Calculated properties

crystal, symmetry, system, functional, remark, result
GaLi2Rh, F-43m, -, r2SCAN + SOC + Boltzmann transport, the same calculation in r2SCAN missed its lab check, "λ_mfp at 295 K, from ρλ/ρ_e-ph 11.5 nm; current-weighted average mean free path of electrons at 295 K 12.0 nm"
D022 Al3V, I4/mmm, D022 structure, RPBE + Boltzmann transport, the same calculation in r2SCAN missed its lab check, "electron mean free path in the a direction at 295 K, as the ρλ product over the electron-phonon resistivity 21.8 nm; electron mean free path λ along c at 295 K, from the ρλ product and the phonon-limited resistivity 19.7 nm; current-weighted electron MFP along a at 295 K 31.2 nm; current-weighted electron mean free path along the c axis at 295 K 32.0 nm"